Computed values

According to linear response in r2SCAN, Pt₅CeSi [P4/mmm, No. 123] has a λ_ep (r2SCAN) of 0.17.

At the linear response in r2SCAN level, Sr6Hg4Si [P4/mmm] shows a λ_ep (r2SCAN) of 0.36.

According to linear response in r2SCAN, LuYRh2 [Fm-3m] has a λ_ep (r2SCAN) of 0.08.

According to linear response in r2SCAN, BaPtAs [P-6m2] has a λ_ep (r2SCAN) of 0.87.